| Crystal | Case | Theory | Remark | Transition level above valence band of orthorhombic Hf0.5Zr0.5O2 (+1/0) [eV] |
|---|---|---|---|---|
| an O vacancy near the interface of orthorhombic Hf0.5Zr0.5O2(100) on amorphous SiO2 | 5.7 Å into the orthorhombic Hf0.5Zr0.5O2 from interface 2, at a site bonded to 2 Hf + 1 Zr | HISS | one site in one model; a metastable level in HSE06; a nearby site is lower; a lower state of another sort isn't counted; the same calculation in HSE06 missed its lab check | 4.65 |